gaseous BMe(NEtMe), name: (ethylmethylamido)(methyl)boron by G0W0@ωB97X-D3(BJ)//ωB97X-D3(BJ) (remark: not checked against measurements) => binding energy of occupied level 13 counted down from the HOMO, degenerate levels counted once 20.1 eV, binding energy of occupied level 14 counted down from the HOMO, degenerate levels counted once 22.3 eV, binding energy of occupied level 15 counted down from the HOMO, degenerate levels counted once 22.3 eV, binding energy of occupied level 16 counted down from the HOMO, degenerate levels counted once 24.2 eV, binding energy of occupied level 17 counted down from the HOMO, degenerate levels counted once 28.2 eV
Re_Ti in a-TiB2, average over sites by r2SCAN (remark: not checked against measurements; a learned potential made the glass; sites were chosen for an easy hop of the host's atom) => E_m into a neighbouring V_Ti 2.34 eV
amorphous SiO2 with 4.1 OH per nm², band of the umbrella of CH3 bonded to O (3 modes per cell) at the reacting site before the step O-H* + O-Hf(OMe)3* → (O)2Hf(OMe)2* + MeOH (earlier: Hf(OMe)4 monomer binds at O-H and loses OMe as MeOH), 1.5 nm² cell by PBEsol (remark: not checked against measurements; one small patch, and a learned potential made the glass) => surface-normal component of the infrared intensity per cell 0.2 km/mol
diamond cubic Si [Fd-3m], Sn on Si's site next to interstitial Ni, charge +1, spin 1/2, about Cs symmetry, nucleus: Si with 1 Ni at 2.26 Å and 4 Si at 2.34 to 2.47 Å, 2.26 Å from the atom with the most spin by HSE06 (remark: sensitive to the k-mesh; the isotropic part lacks core polarization) => Si-29 contact hyperfine constant -10.7 MHz, ²⁹Si dipolar hyperfine coupling T (A∥ = a_iso + 2T) -11.8 MHz
interstitial W in amorphous GeS2, charge state 0, averaged over cells by DD-PBE0 on r²SCAN geometries (remark: not checked against measurements; a learned potential made the glass; a saddle is unconfirmed; the guest binds to a flaw of the glass in some cells; a lower path may be missing) => migration energy barrier to a distance of 10 Å, referenced to the lowest site 4.95 eV
free-standing (001) slab of nonpolar orthorhombic (Pbcn) Hf0.5Zr0.5O2 with 4 cation layers, bare slab with cations ordered in alternating Hf and Zr planes, Miller indices for a 5.0 × 5.7 × 5.2 Å cell by PBEsol on r²SCAN+rVV10 geometries (remark: not checked against measurements; it may have no barrier to the lower form; only metastable) => specific surface energy (mean of both faces) 1.58 J m-2, energy with respect to the bulk monoclinic (P21/c) phase 842.0 meV per cation, size of the vacuum-level shift from one face to the other 0.00 eV
hydroxylated h-La2O3(0001) with 10.0 OH nm⁻², O atom (in C4H10AlO; bonded to C and Al, and to La of the surface; accepting 2 H bonds from O) of the adsorbed product of the step O-H* + AlMe2(OiPr) → O-AlMe(OiPr)* + CH4, areal coverage of 0.83 per square nanometer by HSE06 ΔSCF on r²SCAN+rVV10 geometries (remark: its lab check passed, but had no case like this; one of several forms of this termination; the surface is metastable, as it has a lower form; the substrate's O line converged slowly; the product may have lower forms; a little less sure, as it converged slowly) => O 1s chemical shift referenced to the substrate's own O 1s line 2.99 eV
N2H4* → 2 NH2* on Cl-precovered Rh(211) (5.6 Cl/nm²), surface cell area 1.07 nm² by rev-vdW-DF2 (remark: this method missed its lab check on clean surfaces' barriers; any barrier to entering the layer is left out) => saddle-point energy with respect to the gaseous reactant -1.04 eV